Computed values

Crystal	Symmetry	System	Method	Density of states within about 0.4 eV of the Fermi energy [states/eV per atom]
tetragonal intermetallic Y2HfRh2	P4/mbm	neutral Rh vacancy, supercell of 30 atoms	r²SCAN	0.758